DFT results

Compound  Space group  System  Theory  Result
Fe<sub>6</sub>Rh<sub>5</sub>Ir  Immm  -  DFT-r2SCAN  PDOS(E<sub>F</sub>) of iron 3d orbitals per eV per atom of Fe 1.28; PDOS(E<sub>F</sub>) of rhodium 4d orbitals per eV per atom of Rh 0.29; PDOS(E<sub>F</sub>) of iridium 5d orbitals per eV per atom of Ir 0.18
CuPdO<sub>3</sub>  Cmmm  -  DFT-r2SCAN  closest Cu–O contact distance 1.85 angstrom; closest Pd–O contact distance 1.99 angstrom
FrRhF<sub>4</sub>  C2/c  -  r2SCAN shifted to the HSE06 gap  RI (long-wavelength limit) 1.81; ε<sub>∞</sub> 3.27; optical constant n at 589 nm 1.89; long-wavelength refractive-index anisotropy 0.147; Δn at 589 nm 0.240; lowest photon energy with direct absorption coefficient α<sub>dir</sub> ≥ 1 μm⁻¹ 2.65 eV
FrGaSeS  P-1  -  r2SCAN+rVV10 shifted to the HSE06 gap  lowest photon energy with direct absorption coefficient α<sub>dir</sub> ≥ 1 μm⁻¹ 3.71 eV; theoretical absorption onset relative to the band gap 0.10 eV; lowest photon energy with direct absorption coefficient α<sub>dir</sub> ≥ 10 μm⁻¹ 4.28 eV; linear absorption coefficient (direct transitions, 589 nm) 0.00 per μm; ideal solar cell efficiency for a 0.5 μm thick absorber with direct absorption only 0.6 %
Ca2Sc4Bi3O2  I4/mmm  -  DFT-r2SCAN  ρ<sub>calc</sub> 6.24 g/cm³
kalicinite (KHCO<sub>3</sub>)  -  -  r2SCAN+rVV10  mean Bader basin volume V<sub>Bader</sub> of K 18.8 Å3; mean Bader basin volume V<sub>Bader</sub> of H 1.3 Å3; mean Bader basin volume V<sub>Bader</sub> of C 3.3 Å3; mean Bader basin volume V<sub>Bader</sub> of O 16.3 Å3
PtSnTe  P2<sub>1</sub>3  -  DFT-r2SCAN  elastic constant C<sub>11</sub> 206 GPa; elastic constant C<sub>12</sub> 57.1 GPa; elastic constant C<sub>44</sub> 53.3 GPa
Ag<sub>2</sub>MnSbS<sub>4</sub>  Pmn2<sub>1</sub>  -  DFT-r2SCAN  PDOS(E<sub>F</sub>) of silver 4d orbitals per eV per atom of Ag 0.031; PDOS(E<sub>F</sub>) of manganese 3d orbitals per eV per atom of Mn 0.069; PDOS(E<sub>F</sub>) of antimony 5s orbitals per eV per atom of Sb 0.037; PDOS(E<sub>F</sub>) of antimony 5p orbitals per eV per atom of Sb 0.020; PDOS(E<sub>F</sub>) of sulfur 3p orbitals per eV per atom of S 0.084
C<sub>15</sub>H<sub>13</sub>Br<sub>2</sub>ClN<sub>2</sub>O<sub>3</sub>  P-1  -  r2SCAN+rVV10  n(N 2p) per atom summed over filled states 3.3; N 2p-band center vs. VBM (occupied states) -5.68 eV; n(Br 4p) per atom summed over filled states 5.0; Br 4p-band center vs. VBM (occupied states) -2.64 eV; n(Cl 3p) per atom summed over filled states 5.1; Cl 3p-band center vs. VBM (occupied states) -3.49 eV
ZnHf2B2  No. 65  -  DFT-r2SCAN  shear modulus 137 GPa; Young's modulus E 325 GPa; Poisson's ratio 0.19; ρ<sub>calc</sub> 11.3 g/cm³; bulk modulus B 169 GPa; universal elastic anisotropy index 0.77
CuCr<sub>2</sub>(P<sub>2</sub>O<sub>7</sub>)<sub>2</sub>  P2<sub>1</sub>/c  -  r2SCAN+U  ΔH<sub>f</sub> -2.33 eV per atom
Ba<sub>7</sub>Nb<sub>3</sub>O<sub>15</sub>  P1  -  DFT-r2SCAN  N<sub>v</sub> at 300 K 6.2e+20 per cm³; splitting between the top valence band and the next same-spin band 0.00 eV; E<sub>VBM</sub> − E<sub>VBM</sub>(opposite spin) 0.01 eV
Sr2NiIn2Sn4  I4/mmm  119Sn Mössbauer spectrum  DFT-r2SCAN  δ(Sn) relative to CaSnO<sub>3</sub> or SnO<sub>2</sub> 2.38 mm/s; Sn quadrupole splitting 0.43 mm/s; electric field gradient (EFG) V<sub>zz</sub> at tin nuclei -4.96 ×10²¹ V/m²; Sn-site field-gradient asymmetry parameter 0.52
YSeS  I4/mmm  -  DFT-r2SCAN  ΔH<sub>f</sub> -1.85 eV per atom
Mn<sub>4</sub>(PO<sub>4</sub>)<sub>3</sub>  P-1  -  r2SCAN+U  effective mass of electrons in the [101] direction 4.7 mₑ
C6H4N2O2S3  P21/c  -  DFT-HSE06  theoretical lowest direct bandgap 4.16 eV; theoretical band gap in the presence of spin-orbit coupling 4.10 eV
CsReOF6  P21/c  -  DFT-r2SCAN  elastic constant C<sub>44</sub> 8.6 GPa; elastic constant C<sub>55</sub> 7.9 GPa; elastic constant C<sub>66</sub> 6.6 GPa; elastic constant C<sub>15</sub> 1.0 GPa; elastic constant C<sub>25</sub> 0.8 GPa; elastic constant C<sub>35</sub> 0.7 GPa
Nb(AsF<sub>6</sub>)F<sub>4</sub>  P-1  -  DFT-HSE06  theoretical bandgap energy 7.02 eV
Au<sub>2</sub>InAlTe<sub>4</sub>  I-4  -  DFT-HSE06  theoretical lowest direct bandgap 0.63 eV; theoretical band gap in the presence of spin-orbit coupling 0.42 eV; theoretical E<sub>g</sub>^dir (with SOC) 0.42 eV
PrP<sub>5</sub>O<sub>14</sub>  P2<sub>1</sub>/c  -  DFT-r2SCAN  electron m* at 17° relative to the c axis 0.56 mₑ; m<sub>n</sub>* at 17° to the bc-plane normal 0.60 mₑ; electron effective mass m<sub>e</sub>* along the b direction 0.63 mₑ
K<sub>2</sub>PaSbO<sub>6</sub>  P4/mmm  -  DFT-r2SCAN  n(K 3p) per atom summed over filled states 6.0; K 3p-band center vs. VBM (occupied states) -11.69 eV; n(Pa 6d) per atom summed over filled states 1.7; Pa 6d-band center vs. VBM (occupied states) -3.38 eV; n(Pa 5f) per atom summed over filled states 1.5; Pa 5f-band center vs. VBM (occupied states) -2.25 eV
CaPtF<sub>6</sub>  P-31c  -  DFT-r2SCAN  bandgap (r2SCAN, SOC not included) 3.16 eV
MnSeO<sub>4</sub>  Pmn2<sub>1</sub>  -  r2SCAN+U  closest Se–O contact distance 1.63 angstrom; closest Mn–O contact distance 2.14 angstrom
C<sub>20</sub>H<sub>20</sub>N<sub>6</sub>O<sub>8</sub>Zn  P-1  -  r2SCAN+rVV10  shear modulus 11.3 GPa; Young's modulus E 30.1 GPa; Poisson's ratio 0.33; ρ<sub>calc</sub> 1.86 g/cm³; bulk modulus B 20.1 GPa; universal elastic anisotropy index 9.7